Relaxed structures from a DFT study of ClF3 adsorbed on hydroxylated monoclinic HfO2(001), with 7.6 bridging OH per nm²

They can include metastable forms and reference structures, such as a clean host or a free molecule. Learned potentials proposed many of the starting structures, and made any amorphous part.

A slab (ClF3H16Hf32O72), relaxed in r2SCAN+rVV10 with the first 36 atoms held:
124
Lattice="10.179 0 0 0 10.3684 0 0 0 32" pbc="T T F"
H 3.292 1.962 5
H 8.381 1.962 5.001
H 3.289 7.146 5
H 8.379 7.145 5
O 3.831 1.323 5.473
O 8.92 1.323 5.473
O 3.829 6.508 5.472
O 8.919 6.507 5.472
H 0.565 0.193 5.641
H 5.654 0.192 5.641
H 0.564 5.377 5.64
H 5.653 5.374 5.643
O 4.339 3.885 5.775
O 9.429 3.885 5.775
O 4.34 9.069 5.774
O 9.429 9.069 5.774
O 1.188 0.791 6.1
O 6.277 0.791 6.099
O 1.187 5.975 6.099
O 6.276 5.973 6.1
Hf 2.993 4.966 6.691
Hf 8.083 4.966 6.691
Hf 2.994 10.15 6.691
Hf 8.083 10.15 6.691
Hf 5.069 2.405 6.925
Hf 10.159 2.406 6.925
Hf 5.069 7.59 6.924
Hf 10.158 7.59 6.924
O 1.733 3.438 7.218
O 6.823 3.437 7.218
O 1.733 8.621 7.218
O 6.823 8.621 7.218
O 3.591 1.225 8.029
O 8.681 1.225 8.029
O 3.591 6.409 8.028
O 8.681 6.409 8.028
O 4.033 3.886 8.311
O 9.124 3.887 8.309
O 4.038 9.072 8.311
O 9.118 9.069 8.327
O 0.815 1.64 8.833
O 5.907 1.642 8.832
O 0.819 6.825 8.825
O 5.904 6.83 8.834
Hf 2.463 2.769 9.201
Hf 7.554 2.773 9.2
Hf 2.462 7.957 9.196
Hf 7.545 7.959 9.214
Hf 4.713 0.214 9.658
Hf 9.787 0.221 9.659
Hf 4.698 5.399 9.651
Hf 9.787 5.408 9.652
O 1.292 4.257 9.942
O 6.385 4.257 9.942
O 1.296 9.441 9.943
O 6.402 9.448 9.964
O 3.14 1.325 10.597
O 8.22 1.331 10.599
O 3.133 6.517 10.59
O 8.217 6.519 10.604
O 3.614 3.842 10.874
O 8.71 3.847 10.867
O 3.628 9.025 10.87
O 8.713 9.039 10.935
O 0.373 0.914 11.522
O 5.464 0.898 11.537
O 0.365 6.103 11.516
O 5.453 6.088 11.524
Hf 2.049 4.945 11.813
Hf 7.144 4.948 11.816
Hf 2.049 10.123 11.817
Hf 7.164 10.145 11.864
Hf 4.29 7.582 12.247
Hf 4.27 2.382 12.263
Hf 9.385 2.408 12.259
Hf 9.374 7.574 12.3
O 0.855 3.53 12.631
O 5.93 3.513 12.616
O 0.862 8.681 12.616
O 5.979 8.672 12.618
O 2.687 1.265 13.167
O 7.834 1.297 13.173
O 2.741 6.446 13.154
O 7.782 6.461 13.185
O 3.169 3.928 13.445
O 8.254 3.953 13.422
O 3.185 9.111 13.425
O 8.272 9.133 13.603
O 4.974 1.742 14.22
O 10.095 1.78 14.239
O 10.132 6.864 14.221
O 5.018 6.923 14.255
Hf 6.741 2.739 14.499
Hf 1.706 7.908 14.51
Hf 6.719 7.954 14.539
Hf 1.687 2.762 14.562
Hf 3.729 0.206 14.789
Hf 3.758 5.376 14.786
Hf 8.84 5.386 14.789
Hf 8.902 0.308 14.911
O 5.574 4.376 15.342
O 0.489 9.462 15.271
O 5.574 9.586 15.324
O 0.468 4.382 15.362
O 7.274 1.192 15.644
H 6.204 10.322 15.586
O 2.446 1.331 15.724
O 2.426 6.462 15.707
O 7.608 6.594 15.744
H 1.091 4.979 15.822
H 6.167 4.856 15.941
O 7.994 3.799 15.962
O 2.92 3.867 16.012
O 2.908 9.019 15.986
H 0.975 9.921 15.975
O 8.054 9.058 16.29
H 8.511 8.212 16.445
H 3.422 3.198 16.485
H 8.504 3.214 16.531
H 3.413 8.393 16.511
F 9.567 0.846 16.858
Cl 8.234 10.03 18.019
F 7.173 8.975 18.738
F 8.425 0.53 19.469

A slab (ClF3H16Hf32O72), relaxed in r2SCAN+rVV10 with the first 36 atoms held:
124
Lattice="10.179 0 0 0 10.3684 0 0 0 32" pbc="T T F"
H 3.292 1.962 5
H 8.381 1.962 5.001
H 3.289 7.146 5
H 8.379 7.145 5
O 3.831 1.323 5.473
O 8.92 1.323 5.473
O 3.829 6.508 5.472
O 8.919 6.507 5.472
H 0.565 0.193 5.641
H 5.654 0.192 5.641
H 0.564 5.377 5.64
H 5.653 5.374 5.643
O 4.339 3.885 5.775
O 9.429 3.885 5.775
O 4.34 9.069 5.774
O 9.429 9.069 5.774
O 1.188 0.791 6.1
O 6.277 0.791 6.099
O 1.187 5.975 6.099
O 6.276 5.973 6.1
Hf 2.993 4.966 6.691
Hf 8.083 4.966 6.691
Hf 2.994 10.15 6.691
Hf 8.083 10.15 6.691
Hf 5.069 2.405 6.925
Hf 10.159 2.406 6.925
Hf 5.069 7.59 6.924
Hf 10.158 7.59 6.924
O 1.733 3.438 7.218
O 6.823 3.437 7.218
O 1.733 8.621 7.218
O 6.823 8.621 7.218
O 3.591 1.225 8.029
O 8.681 1.225 8.029
O 3.591 6.409 8.028
O 8.681 6.409 8.028
O 4.032 3.887 8.315
O 9.127 3.887 8.311
O 4.032 9.07 8.317
O 9.125 9.072 8.309
O 0.813 1.647 8.834
O 5.903 1.644 8.835
O 0.816 6.829 8.838
O 5.902 6.83 8.834
Hf 2.459 2.775 9.205
Hf 7.554 2.771 9.2
Hf 2.463 7.956 9.207
Hf 7.551 7.956 9.197
Hf 4.696 0.221 9.658
Hf 9.79 0.217 9.651
Hf 4.698 5.404 9.654
Hf 9.799 5.396 9.658
O 6.391 4.264 9.934
O 6.384 9.445 9.939
O 1.304 9.45 9.941
O 1.304 4.258 9.96
O 3.126 1.335 10.599
O 8.224 1.328 10.594
O 3.128 6.512 10.605
O 8.223 6.511 10.594
O 8.718 3.834 10.873
O 3.625 3.851 10.887
O 3.618 9.027 10.898
O 8.706 9.025 10.865
O 0.368 0.9 11.528
O 5.446 0.905 11.531
O 0.359 6.073 11.545
O 5.453 6.084 11.529
Hf 7.143 4.937 11.811
Hf 2.055 10.13 11.821
Hf 7.138 10.131 11.813
Hf 2.07 4.955 11.851
Hf 9.354 7.573 12.25
Hf 4.284 2.417 12.268
Hf 9.388 2.396 12.267
Hf 4.291 7.567 12.285
O 0.887 3.487 12.63
O 5.971 3.48 12.594
O 0.854 8.68 12.593
O 5.944 8.695 12.617
O 2.721 1.281 13.171
O 7.821 1.266 13.16
O 2.707 6.479 13.192
O 7.775 6.452 13.163
O 8.272 3.933 13.427
O 8.26 9.119 13.43
O 3.193 3.97 13.486
O 3.16 9.122 13.495
O 5.008 1.744 14.241
O 10.045 6.954 14.229
O 10.109 1.733 14.27
O 4.983 6.96 14.257
Hf 6.787 2.744 14.516
Hf 1.69 2.764 14.542
Hf 1.619 7.911 14.503
Hf 6.77 7.931 14.537
Hf 3.789 0.229 14.755
Hf 8.842 0.198 14.785
Hf 8.814 5.389 14.786
Hf 3.74 5.448 14.928
O 5.582 4.323 15.25
O 0.458 4.394 15.297
O 0.523 9.599 15.348
O 5.595 9.603 15.302
H 1.141 10.347 15.555
O 2.38 1.205 15.714
O 7.491 1.275 15.705
H 1.078 5.056 15.691
O 2.184 6.441 15.684
O 7.519 6.506 15.723
H 6.217 10.215 15.753
H 6.092 4.827 15.907
O 2.877 3.799 16.011
O 7.992 3.837 15.989
O 8.023 9.032 15.992
O 3.013 8.967 16.118
H 8.525 3.206 16.477
H 8.507 8.362 16.48
H 3.357 3.238 16.621
F 4.519 6.067 16.841
H 2.447 9.375 16.788
Cl 4.329 7.941 17.515
F 4.34 9.464 18.226
F 5.35 7.413 18.712

A slab (ClF3H16Hf32O72), relaxed in r2SCAN+rVV10 with the first 36 atoms held:
124
Lattice="10.179 0 0 0 10.3684 0 0 0 32" pbc="T T F"
H 3.292 1.962 5
H 8.381 1.962 5.001
H 3.289 7.146 5
H 8.379 7.145 5
O 3.831 1.323 5.473
O 8.92 1.323 5.473
O 3.829 6.508 5.472
O 8.919 6.507 5.472
H 0.565 0.193 5.641
H 5.654 0.192 5.641
H 0.564 5.377 5.64
H 5.653 5.374 5.643
O 4.339 3.885 5.775
O 9.429 3.885 5.775
O 4.34 9.069 5.774
O 9.429 9.069 5.774
O 1.188 0.791 6.1
O 6.277 0.791 6.099
O 1.187 5.975 6.099
O 6.276 5.973 6.1
Hf 2.993 4.966 6.691
Hf 8.083 4.966 6.691
Hf 2.994 10.15 6.691
Hf 8.083 10.15 6.691
Hf 5.069 2.405 6.925
Hf 10.159 2.406 6.925
Hf 5.069 7.59 6.924
Hf 10.158 7.59 6.924
O 1.733 3.438 7.218
O 6.823 3.437 7.218
O 1.733 8.621 7.218
O 6.823 8.621 7.218
O 3.591 1.225 8.029
O 8.681 1.225 8.029
O 3.591 6.409 8.028
O 8.681 6.409 8.028
O 4.032 3.887 8.316
O 9.125 3.887 8.313
O 4.034 9.07 8.309
O 9.122 9.071 8.312
O 0.816 1.641 8.831
O 5.907 1.641 8.829
O 0.818 6.823 8.832
O 5.905 6.824 8.833
Hf 2.459 2.774 9.205
Hf 7.552 2.771 9.203
Hf 2.464 7.955 9.203
Hf 7.551 7.954 9.2
Hf 4.702 0.217 9.651
Hf 9.785 0.22 9.653
Hf 4.699 5.402 9.658
Hf 9.794 5.401 9.657
O 6.385 4.256 9.947
O 1.292 9.438 9.945
O 6.386 9.439 9.945
O 1.297 4.255 9.96
O 3.129 1.326 10.594
O 8.218 1.327 10.596
O 3.127 6.51 10.609
O 8.222 6.512 10.599
O 3.618 3.842 10.887
O 8.714 3.841 10.88
O 3.622 9.02 10.868
O 8.708 9.024 10.878
O 0.368 0.916 11.519
O 5.454 0.91 11.521
O 0.37 6.097 11.531
O 5.456 6.094 11.526
Hf 7.144 4.943 11.821
Hf 2.06 4.952 11.839
Hf 2.059 10.146 11.802
Hf 7.14 10.129 11.821
Hf 4.289 2.399 12.275
Hf 9.383 2.4 12.276
Hf 4.289 7.577 12.278
Hf 9.359 7.574 12.267
O 0.869 3.512 12.639
O 5.944 3.514 12.624
O 0.837 8.715 12.63
O 5.936 8.701 12.631
O 2.708 1.291 13.166
O 7.805 1.272 13.163
O 2.706 6.474 13.207
O 7.794 6.457 13.172
O 8.26 3.936 13.44
O 3.158 9.149 13.407
O 8.255 9.117 13.447
O 3.193 3.962 13.47
O 5.009 1.726 14.236
O 10.102 6.917 14.247
O 10.099 1.739 14.257
O 4.999 6.924 14.257
Hf 1.684 2.747 14.549
Hf 6.766 2.753 14.53
Hf 1.639 7.996 14.494
Hf 6.764 7.948 14.56
Hf 3.758 0.201 14.776
Hf 8.823 0.219 14.792
Hf 3.757 5.403 14.846
Hf 8.819 5.393 14.801
O 5.541 4.334 15.314
O 0.47 9.592 15.34
O 5.575 9.582 15.335
O 0.434 4.342 15.352
O 2.405 1.26 15.716
O 7.495 1.312 15.717
O 2.175 6.378 15.692
O 7.555 6.54 15.727
H 1.106 10.211 15.761
H 1.044 4.923 15.85
O 2.939 8.937 15.889
H 6.178 10.15 15.852
O 2.876 3.835 16.01
O 7.954 3.865 16.001
O 7.998 9.067 16.015
H 6.017 4.698 16.083
H 8.462 3.234 16.516
H 8.516 8.404 16.479
H 3.379 3.235 16.565
H 3.329 8.551 16.684
F 3.805 6.444 16.88
F 5.86 5.163 17.951
Cl 5.333 6.823 18.116
F 4.621 8.431 18.152

A slab (ClF3H16Hf32O72), relaxed in r2SCAN+rVV10 with the first 36 atoms held:
124
Lattice="10.179 0 0 0 10.3684 0 0 0 32" pbc="T T F"
H 3.292 1.962 5
H 8.381 1.962 5.001
H 3.289 7.146 5
H 8.379 7.145 5
O 3.831 1.323 5.473
O 8.92 1.323 5.473
O 3.829 6.508 5.472
O 8.919 6.507 5.472
H 0.565 0.193 5.641
H 5.654 0.192 5.641
H 0.564 5.377 5.64
H 5.653 5.374 5.643
O 4.339 3.885 5.775
O 9.429 3.885 5.775
O 4.34 9.069 5.774
O 9.429 9.069 5.774
O 1.188 0.791 6.1
O 6.277 0.791 6.099
O 1.187 5.975 6.099
O 6.276 5.973 6.1
Hf 2.993 4.966 6.691
Hf 8.083 4.966 6.691
Hf 2.994 10.15 6.691
Hf 8.083 10.15 6.691
Hf 5.069 2.405 6.925
Hf 10.159 2.406 6.925
Hf 5.069 7.59 6.924
Hf 10.158 7.59 6.924
O 1.733 3.438 7.218
O 6.823 3.437 7.218
O 1.733 8.621 7.218
O 6.823 8.621 7.218
O 3.591 1.225 8.029
O 8.681 1.225 8.029
O 3.591 6.409 8.028
O 8.681 6.409 8.028
O 4.034 3.885 8.307
O 9.123 3.886 8.308
O 4.031 9.073 8.317
O 9.128 9.072 8.311
O 0.819 1.641 8.837
O 5.9 1.644 8.838
O 0.814 6.83 8.831
O 5.906 6.829 8.829
Hf 2.468 2.771 9.205
Hf 7.552 2.768 9.196
Hf 2.456 7.963 9.206
Hf 7.554 7.957 9.199
Hf 4.702 5.401 9.647
Hf 9.783 5.402 9.648
Hf 4.695 0.218 9.663
Hf 9.803 0.212 9.661
O 1.294 4.255 9.936
O 6.387 4.258 9.935
O 6.387 9.449 9.935
O 1.308 9.448 9.966
O 3.119 1.328 10.634
O 8.225 1.325 10.598
O 3.126 6.513 10.592
O 8.219 6.512 10.591
O 3.622 3.834 10.861
O 8.703 3.838 10.868
O 3.623 9.031 10.893
O 8.718 9.023 10.869
O 0.37 0.902 11.548
O 5.449 0.899 11.535
O 0.368 6.092 11.511
O 5.446 6.086 11.518
Hf 7.134 4.943 11.811
Hf 2.066 4.968 11.787
Hf 7.141 10.118 11.813
Hf 2.075 10.14 11.867
Hf 4.284 2.389 12.291
Hf 9.342 2.381 12.255
Hf 4.29 7.589 12.275
Hf 9.391 7.582 12.263
O 0.825 3.534 12.614
O 5.927 3.521 12.624
O 0.897 8.67 12.613
O 5.972 8.657 12.59
O 7.773 1.267 13.165
O 7.819 6.448 13.153
O 2.714 6.473 13.163
O 2.688 1.295 13.285
O 8.246 3.93 13.434
O 3.145 3.97 13.392
O 8.272 9.116 13.422
O 3.217 9.15 13.491
O 4.995 1.763 14.237
O 10.06 1.758 14.23
O 5.023 6.891 14.236
O 10.106 6.915 14.241
Hf 1.6 2.827 14.453
Hf 1.697 7.921 14.528
Hf 6.795 7.898 14.506
Hf 6.769 2.755 14.559
Hf 8.803 0.206 14.786
Hf 3.758 5.38 14.771
Hf 8.847 5.383 14.779
Hf 3.824 0.231 14.935
O 5.607 9.515 15.218
O 0.512 4.427 15.334
O 0.417 9.516 15.275
O 5.565 4.376 15.369
O 7.506 1.318 15.723
H 1.145 5.078 15.726
O 2.383 6.406 15.706
O 7.507 6.456 15.706
H 1.039 10.167 15.659
O 2.079 1.197 15.757
H 6.19 4.974 15.826
O 2.966 3.711 15.898
H 6.108 9.994 15.902
O 8.035 3.849 15.987
O 2.868 8.995 15.992
O 7.971 9.019 15.983
H 3.626 3.157 16.328
H 8.51 3.211 16.525
H 8.502 8.405 16.494
H 3.205 8.489 16.732
F 4.365 0.887 16.792
F 0.554 1.597 17.538
Cl 2.186 1.282 17.564
F 2.078 1.374 19.302

A slab (ClF3H16Hf32O72), relaxed in r2SCAN+rVV10 with the first 36 atoms held:
124
Lattice="10.179 0 0 0 10.3684 0 0 0 32" pbc="T T F"
H 3.292 1.962 5
H 8.381 1.962 5.001
H 3.289 7.146 5
H 8.379 7.145 5
O 3.831 1.323 5.473
O 8.92 1.323 5.473
O 3.829 6.508 5.472
O 8.919 6.507 5.472
H 0.565 0.193 5.641
H 5.654 0.192 5.641
H 0.564 5.377 5.64
H 5.653 5.374 5.643
O 4.339 3.885 5.775
O 9.429 3.885 5.775
O 4.34 9.069 5.774
O 9.429 9.069 5.774
O 1.188 0.791 6.1
O 6.277 0.791 6.099
O 1.187 5.975 6.099
O 6.276 5.973 6.1
Hf 2.993 4.966 6.691
Hf 8.083 4.966 6.691
Hf 2.994 10.15 6.691
Hf 8.083 10.15 6.691
Hf 5.069 2.405 6.925
Hf 10.159 2.406 6.925
Hf 5.069 7.59 6.924
Hf 10.158 7.59 6.924
O 1.733 3.438 7.218
O 6.823 3.437 7.218
O 1.733 8.621 7.218
O 6.823 8.621 7.218
O 3.591 1.225 8.029
O 8.681 1.225 8.029
O 3.591 6.409 8.028
O 8.681 6.409 8.028
O 4.035 3.89 8.316
O 9.127 3.888 8.314
O 4.035 9.068 8.301
O 9.125 9.069 8.303
O 0.815 1.646 8.826
O 5.9 1.655 8.839
O 0.817 6.824 8.836
O 5.894 6.837 8.85
Hf 2.458 2.781 9.2
Hf 7.55 2.781 9.207
Hf 2.469 7.948 9.199
Hf 7.555 7.953 9.195
Hf 4.703 0.209 9.638
Hf 9.78 0.222 9.645
Hf 4.711 5.393 9.675
Hf 9.796 5.399 9.659
O 6.407 4.282 9.939
O 1.291 9.438 9.925
O 6.395 9.451 9.92
O 1.306 4.271 9.956
O 3.132 1.327 10.577
O 8.21 1.328 10.597
O 3.115 6.507 10.65
O 8.221 6.508 10.603
O 3.615 9.009 10.848
O 3.621 3.842 10.878
O 8.727 3.844 10.882
O 8.704 9.018 10.857
O 0.367 0.911 11.493
O 5.432 0.867 11.526
O 0.367 6.092 11.546
O 5.435 6.044 11.571
Hf 7.135 10.121 11.803
Hf 2.067 10.162 11.758
Hf 2.05 4.942 11.852
Hf 7.18 4.947 11.858
Hf 4.32 2.408 12.247
Hf 9.375 2.398 12.274
Hf 4.258 7.552 12.284
Hf 9.327 7.564 12.26
O 6.028 3.432 12.547
O 0.921 3.435 12.577
O 5.913 8.661 12.579
O 0.815 8.758 12.623
O 2.742 1.268 13.132
O 7.806 1.27 13.157
O 7.787 6.488 13.178
O 2.614 6.444 13.336
O 3.241 3.942 13.448
O 3.154 9.127 13.382
O 8.22 9.132 13.403
O 8.314 3.955 13.476
O 10.115 1.663 14.218
O 5.008 1.765 14.231
O 4.901 6.949 14.243
O 10.062 6.997 14.226
Hf 1.567 8.061 14.415
Hf 1.698 2.688 14.481
Hf 6.822 2.722 14.495
Hf 6.71 7.912 14.52
Hf 3.796 0.196 14.714
Hf 8.807 0.17 14.783
Hf 3.811 5.328 14.857
Hf 8.848 5.453 14.986
O 0.541 4.302 15.1
O 5.6 4.388 15.123
O 5.588 9.601 15.289
O 0.473 9.629 15.371
H 6.21 5.122 15.483
O 7.184 6.361 15.648
H 1.115 10.343 15.611
O 2.419 1.202 15.694
O 7.403 1.18 15.69
H 6.231 10.264 15.652
O 8.021 3.731 15.933
O 2.931 8.946 15.855
O 8.057 8.89 15.918
O 2.853 3.787 15.994
H 0.857 4.632 15.952
O 2.153 6.449 15.952
H 8.53 8.286 16.5
H 3.337 3.197 16.577
H 2.558 9.234 16.694
F 9.605 5.906 16.755
H 7.929 3.641 16.883
F 4.318 5.881 16.886
Cl 2.632 6.702 17.444
F 1.26 7.537 17.939
